Computed values

compound  symmetry  functional  result
L21-AlTiNi2  -  DFT (r2SCAN)  total magnetic moment per atom 0.00 Bohr magnetons per atom
Mn3Co4AlC  Pmmm  DFT (r2SCAN)  maximum magnetic moment on an individual atom 3.04 Bohr magnetons; μ_0M 1.55 T; absolute value of the spin polarization at E_F 14 %; energy gain of the FM state over the most stable alternative spin configuration 64 meV per magnetic atom